Simulation summary

| crystal | symmetry | system | functional | remark | result |
|---|---|---|---|---|---|
| ordered Sn0.25Si0.75 | C2 | - | r2SCAN+rVV10 | - | N(E) within ~0.2 eV of EF 0.125 states/eV per atom |
| BiAgLi2 | F-43m | uniaxial [001] strain of +0.5% | r2SCAN+D4 | - | N(E) within ~0.2 eV of EF 0.020 states/eV per atom |
| GeSSe | P3m1 | - | LDA | - | N(E) within ~0.2 eV of EF 0.212 states/eV per atom |
| Ni2Pt3CoFe2 | Pmm2 | (001)-plane biaxial strain: +0.5% | PBEsol | doubtful | N(E) within ~0.2 eV of EF 0.761 states/eV per atom; degree of spin polarisation around EF -52.35 %; strain energy 0.709 meV/atom |
| Mo2SbS2 | P21/m | - | RPBE | - | N(E) within ~0.2 eV of EF 0.328 states/eV per atom |
| PtOTe | P3m1 | - | rev-vdW-DF2 | - | N(E) within ~0.2 eV of EF 0.096 states/eV per atom |
| HfTiSe4 | - | sheet | revPBE | doubtful | N(E) within ~0.2 eV of EF 0.137 states/eV per atom |
| Ni2Pt2MoSi4 | P3m1 | - | rSCAN | - | N(E) within ~0.2 eV of EF 0.625 states/eV per atom |